Calculated properties

silicon (100) surface in the 2×1 reconstruction with one hydrogen atom at each end of every dimer, etch step (*Si)2(*SiH)CH + H(g) → (*Si)(*SiH)CH2 + *Si• (H• breaking the C-Si back bond, from the C side; C in place of the reacting Si atom), 1.18 nm² cell by r2SCAN+rVV10 => C–H distance of the newly created bond at the product geometry 1.11 Å